Simulation summary

r2SCAN with HSE06 band edges run on monoclinic Ba₂BiSbO₆, V_O center, Wyckoff position 4i (0.27, 0, 0.21) finished: 300 K emission peak width (FWHM) for capture of a CBM electron by the +1 charge state = 0.56 eV
r2SCAN+rVV10 with HSE06 band edges run on TeSe₅ (C2), N_Se center, 4c site (0.11, 0.61, 0.34) finished: 300 K emission peak width (FWHM) for capture of a CBM electron by the 0 charge state = 0.34 eV
DFT-HSE06 run on monoclinic hafnium oxide (P2₁/c), Ta_Hf center finished: luminescence band width at 300 K for capture of a hole by the defect with charge 0 = 0.67 eV
r2SCAN with HSE06 band edges run on MgBeSn₂P₄ (I-4), Hᵢ center finished: luminescence band width at 300 K for capture of a hole by the defect with charge -1 = 0.33 eV
r2SCAN with HSE06 band edges run on ordered Ga₀.₂₅Al₀.₇₅N (Pmn2₁), V_N center, 4b (0.24, 0.66, 0.38) finished: luminescence band width at 300 K for capture of a hole by the defect with charge 0 = 0.57 eV
r2SCAN+rVV10 with HSE06 band edges run on Ra₂SrSe₃ (P-3m1), V_Sr center finished: 300 K emission peak width (FWHM) for capture of a CBM electron by the -1 charge state = 0.37 eV
r2SCAN with HSE06 band edges run on ordered Cd₀.₂₅Zn₀.₇₅O (Pmn2₁), N_O center, 2a site at (0, 0.16, 0.58) finished: luminescence band width at 300 K for capture of a hole by the defect with charge -1 = 0.36 eV
r2SCAN with HSE06 band edges run on titanite-type CaGe₂O₅ (C2/c), Li_Ca center (remark: further charges may be stable) finished: 300 K emission peak width (FWHM) for capture of a CBM electron by the 0 charge state = 0.70 eV
r2SCAN with HSE06 band edges run on MgPdPt2O6 (Cmmm), F on O's site, site 4j at 0 0.15 0.5 (remark: further charges may be stable) finished: luminescence band width at 300 K for capture of a hole by the defect with charge 0 = 0.44 eV
r2SCAN with HSE06 band edges run on K2NiF4-type Ca2SiO4 (I4/mmm), interstitial Ca (remark: further charges may be stable) finished: luminescence band width at 300 K for capture of a hole by the defect with charge +1 = 0.74 eV
r2SCAN+rVV10 with HSE06 band edges run on δ-gallium selenide (P6₃mc), Cl_Se center, 2a site at (0, 0, 0.36) finished: luminescence band width at 300 K for capture of a hole by the defect with charge 0 = 0.45 eV
r2SCAN with HSE06 band edges run on CuAlGeS₄ (I-4), V_Ge center (remark: further charges may be stable) finished: luminescence band width at 300 K for capture of a hole by the defect with charge -1 = 0.52 eV
r2SCAN+rVV10 with HSE06 band edges run on ordered Mg₀.₅Cd₀.₅Te (P3m1), Te_Cd center finished: luminescence band width at 300 K for capture of a hole by the defect with charge -1 = 0.51 eV
r2SCAN with HSE06 band edges run on Ga₄SnS₇ (Pc), N_S center, 2a site at (0.22, 0.24, 0.93) (remark: further charges may be stable) finished: 300 K emission peak width (FWHM) for capture of a CBM electron by the 0 charge state = 0.45 eV
r2SCAN+rVV10 with HSE06 band edges run on Ge2SiS4 (P21/c), interstitial S (remark: further charges may be stable) finished: 300 K emission peak width (FWHM) for capture of a CBM electron by the +2 charge state = 0.67 eV
r2SCAN with HSE06 band edges run on Y₄GeO₈ (Pnma), Ge_Y center, 8d: 0.1, 0.01, 0.53 finished: luminescence band width at 300 K for capture of a hole by the defect with charge -1 = 0.72 eV